HSEsol gives a (110) slab of ordered Zr₀.₂Ti₀.₈Fe (space group P4/mmm) (8.4 Å thick film) a work function φ of 4.52 eV.